Simulation summary

Task: estimate the r2SCAN+rVV10 result for bcc Li(100) deposited on tetragonal NbAs(103), coincidence cell 4.
Answer: work of interfacial separation 1.87 J/m2, shortest nearest-neighbour distance across the interface 2.43 Å and contact potential Vc -1.85 eV

Task: estimate the r2SCAN+rVV10 result for C49 ZrSi2(010) deposited on tetragonal TlAlF4(001) (remark: this method failed a lab check: work of separation).
Answer: work of interfacial separation 0.409 J/m2

Q: What does r2SCAN+rVV10 with HSE06 band edges give for P63/mmc CuAlO2(10-10) on P4mm BaTiO3(100)?
A: The valence band offset (CuAlO2 relative to BaTiO3) is 1.77 eV and the conduction band offset (CuAlO2 relative to BaTiO3) is 1.99 eV.

Q: What does r2SCAN+rVV10 give for CsCl-type TbZn(110) deposited on cubic TiW(110) [bcc (110)]?
A: The work of interfacial separation is 3.09 J/m2, the shortest nearest-neighbour distance across the interface is 2.72 Å and the contact potential Vc is -1.09 eV.

Q: What does r2SCAN+rVV10 give for cubic RbCaF3(100) deposited on orthorhombic BaGeO3(001)?
A: The work of interfacial separation is 0.981 J/m2, the shortest nearest-neighbour distance across the interface is 2.25 Å and the interface dipole barrier is 0.128 eV.

Task: estimate the r2SCAN+rVV10 result for half-Heusler NbFeSb(110) deposited on cubic Ge(110), coincidence cell 3.
Answer: work of interfacial separation 2.64 J/m2, shortest nearest-neighbour distance across the interface 2.36 Å and interface dipole barrier -0.284 eV

Q: What does r2SCAN+rVV10 give for monoclinic HfTe3(10-1) deposited on rhombohedral SrCN2(01-12) (remark: this method failed a lab check: work of separation)?
A: The work of interfacial separation is 0.497 J/m2.

Task: estimate the r2SCAN+rVV10 result for bcc Li(110) deposited on orthorhombic CaAg(010), coincidence cell 4.
Answer: work of interfacial separation 0.884 J/m2, shortest nearest-neighbour distance across the interface 2.86 Å and contact potential Vc 0.469 eV

Q: What does r2SCAN+rVV10 with HSE06 band edges give for a zircon-type HfSiO4(100)/zinc-blende ZnTe(110) stack?
A: The valence band offset (HfSiO4 relative to ZnTe) is -3.90 eV and the conduction band offset (HfSiO4 relative to ZnTe) is 1.35 eV.

Task: estimate the r2SCAN+rVV10 result for pyrochlore La2Zr2O7(110) deposited on cubic CuI(110).
Answer: work of interfacial separation 0.408 J/m2, shortest nearest-neighbour distance across the interface 1.91 Å and interface dipole barrier -1.10 eV

Task: estimate the r2SCAN+rVV10 result for tetragonal InGaP2(001) [zincblende (100)] deposited on hexagonal CuScO2(11-20).
Answer: work of interfacial separation 1.14 J/m2, shortest nearest-neighbour distance across the interface 1.94 Å and interface dipole barrier 1.61 eV

Task: estimate the r2SCAN+rVV10 result for fcc Pt(111) deposited on foordite SnNb2O6(100) (remark: this method failed a lab check: work of separation).
Answer: work of interfacial separation 1.47 J/m2